DFT results

Cu2 Se3 Si1 (110) surface (space group Cc) by r2SCAN+rVV10 -> surface energy 0.5 J/m²
Cl2 I2 Pb1 (10-1) surface (space group C2/c) by r2SCAN+rVV10 (remark: perhaps lowered by a distortion) -> surface energy 0.1 J/m²
Br2 I2 Sn1 (10-1) surface (space group C2/c) by r2SCAN+rVV10 -> surface energy 0.1 J/m²
NbNi (space group Cmcm), (100) surface, no spin by r²SCAN -> surface energy 2.4 J/m²
full-Heusler Fe2TiSi (331) surface, NSP calculation by r²SCAN -> surface energy 3.3 J/m²
Nb3Se2 (space group I4/mmm), (001) surface by r2SCAN+rVV10 -> surface energy 0.2 J/m²
Ni1 Ti2 (103) surface (space group I4/mmm), NSP calculation by r²SCAN -> surface energy 2.0 J/m²
Cu7 Mn1 (111) surface (space group Fm-3m) by r²SCAN -> surface energy 1.5 J/m²
Cu3 K3 P2 (0001) surface (space group R-3m) by r²SCAN -> surface energy 0.3 J/m²
In4GeSb2Te (space group I-42m), (102) surface by GGA-PBEsol -> surface energy 0.5 J/m²
Y12Ni6Pb (space group Im-3), (110) surface, another cut by r²SCAN -> surface energy 1.1 J/m²
Ca2 Ge3 Pd4 (021) surface (space group Cmce) by r²SCAN -> surface energy 1.0 J/m²
MgGa2SnN4 (space group I-42m), (110) surface by r²SCAN -> surface energy 1.9 J/m²
D022 tantalum trialuminide (112) surface (space group I4/mmm) by r²SCAN -> surface energy 1.8 J/m²
Mg5P8 (space group C2/m), (010) surface by r²SCAN -> surface energy 0.6 J/m²
Ag2 Au3 (111) surface (space group P4/m) by r²SCAN -> surface energy 1.0 J/m²
Na1 Nb6 Se8 (12-30) surface (space group P-3) by r²SCAN -> surface energy 0.8 J/m²
Be15 Cu8 Ta6 (331) surface (space group Fm-3m) by r²SCAN -> surface energy 2.9 J/m²
Se4 Te1 Zn5 (118) surface (space group I-4m2) by r2SCAN+rVV10 -> surface energy 0.6 J/m²
Mg4V2O9 (space group P-3c1), (0001) surface by r2SCAN+U -> surface energy 1.0 J/m²
Mo1 N2 Zr1 (210) surface (space group P4/mmm) by r²SCAN (remark: perhaps lowered by a distortion) -> surface energy 1.6 J/m²
Nb4 Si5 V2 (211) surface (space group Ibam) by r²SCAN -> surface energy 2.4 J/m²
O6 Sn1 Ti2 (10-1) surface (space group C2/m) by r²SCAN -> surface energy 0.9 J/m²
Cu1 Na1 S2 (201) surface (space group Cccm) by r²SCAN -> surface energy 0.3 J/m²